First-principles data

With DFT (r2SCAN), we obtain for barium hexafluoroplatinate(IV) (#148) a density of 6.52 g/cm³, an energy above competing phases of -207 meV/atom and a cohesive energy of 4.30 eV/atom.